Computed values

HSE06 hybrid DFT predicts that BaPdS2 [Cmcm, #63] has a computed lowest direct bandgap of 1.18 eV. r2SCAN+U predicts that NiPtCl6 [R-3, #148] has a calculated density of 4.66 g/cm^3 and a formation energy with respect to competing phases of 131 meV atom⁻¹. HSE06 hybrid DFT predicts that CoAlSb2Se6 [Pmc21, #26] has a computed lowest direct bandgap of 1.25 eV. r2SCAN+U predicts that Ni2MoO4 [Cmmm] has a net magnetic moment μ of 0.00 μ_B/atom.